CuInP2S6-type monolayer of CuBiP2Se6 at the transition state of uniform reversal with its dipole opposite to the polar form's, polarization up, applied field D/ε0 normal to the layer, positive upward, frozen atoms by r2SCAN+rVV10 (remark: not checked against measurements) -> energy relative to its polar form at 2 V/nm 91.55 meV per 10-atom cell